Within r2SCAN, an O vacancy near the interface of amorphous Al2O3 on amorphous SiO2 (3.7 Å into the amorphous Al2O3 from interface 1, at a site bonded to 3 Al) (remark: one site in one model; a metastable level in HSE06; includes a wider rearrangement of the stack; not converged with the cell's size; a lower structure may be missing; the same calculation in HSE06 missed its lab check) is found to have a (+2/+1) charge transition level above the a-Al2O3 VBM of 3.44 eV.